Computed values

HSE gives tetragonal Sn2Ru (space group I4/mcm, no. 140) a calculated VBM–CBM gap of 0.00 eV.

DD-r2SCANH gives monoclinic Al6N2P3As (space group Cm, no. 8) a calculated largest spacing between adjacent energy levels near the Fermi level of 1.720 eV and a calculated energy of the lowest unoccupied state relative to the highest occupied state of 1.720 eV.